We ran r²SCAN+rVV10 on RuBaP$_2$O$_7$ (space group P2$_1$/c, monoclinic) and found that its compression modulus is 83 GPa.
When HfSc$_{16}$Si$_{15}$O$_{56}$ (space group R$\bar{3}$m, rhombohedral) is calculated with DFT-r2SCAN, the magnetization M is 0.00 μB per atom.
We ran DFT-PBEsol on V$_2$PbO$_6$ (space group C2/m, monoclinic) and found that its mean surface energy of the equilibrium morphology is 0.34 J m-2, its area fraction of the dominant facet family in the Wulff shape is 40 %, its flatness of the equilibrium crystal habit is 1.58, its equilibrium crystal shape (ECS) elongation is 1.04, its sphericity Ψ of the equilibrium particle shape is 0.86 and its formation energy ΔE$_f$ for a 5 nm crystallite is -2.113 eV per atom.
When MoAl$_6$InAg$_8$F$_{32}$ (space group P$\bar{1}$, triclinic) is calculated with DFT-r2SCAN, the compression modulus is 53 GPa.